Calculated properties

DFT-r2SCAN gives Ho4PdGa12 (Im-3m, no. 229) a bulk modulus of 89 GPa.

r2SCAN+rVV10 gives Y4GeTe3 (Cmmm, no. 65) a bulk modulus of 67 GPa.

DFT-r2SCAN predicts that Sr2Cu(BO3)2 (C2/m, no. 12) has a bulk modulus of 80 GPa.

r2SCAN+rVV10 predicts that Y5InSe4 (I4/m) has a bulk modulus of 75 GPa.

r2SCAN+U gives Ni2ScGeO6 (P1, no. 1) a bulk modulus of 205 GPa.

DFT-r2SCAN predicts that MgRh3B (Pm-3m) has a bulk modulus of 195 GPa.

DFT-r2SCAN predicts that RuIr2 (P-3m1, no. 164) has a bulk modulus of 365 GPa.

DFT-r2SCAN predicts that Y12Fe6Al (Im-3, no. 204) has a bulk modulus of 54 GPa.

DFT-r2SCAN predicts that ScPt2 (C2/m) has a bulk modulus of 184 GPa.

DFT-r2SCAN gives Ba2Au6ZnAl (R-3m, no. 166) a bulk modulus of 69 GPa.

DFT-r2SCAN predicts that NiCu6Zn (P4/mmm) has a bulk modulus of 164 GPa.

DFT-r2SCAN predicts that AgRuSbO6 (C2/c, no. 15) has a bulk modulus of 103 GPa.

DFT-r2SCAN gives AlZr4N2S (P-6m2, no. 187) a bulk modulus of 162 GPa.

DFT-r2SCAN predicts that TiGeO4 (I-4m2, no. 119) has a bulk modulus of 204 GPa.

DFT-r2SCAN gives HfNbCu (P4/nmm, no. 129) a bulk modulus of 145 GPa.

DFT-r2SCAN gives TiPdZn6 (Amm2, no. 38) a bulk modulus of 114 GPa.